Simulation summary

At the PBE0@PBE level, a two-dimensional crystal of MoSeTe [P-3m1] (2 layers) shows an ionization potential of 4.74 eV.